- Rh2FeAl (Fm-3m): DFT (r2SCAN) density 8.99 g/cm^3, ΔE vs. competing phases -14 meV atom⁻¹, atomisation energy per atom 5.51 eV per atom, density of states at the Fermi level 0.95 per eV per atom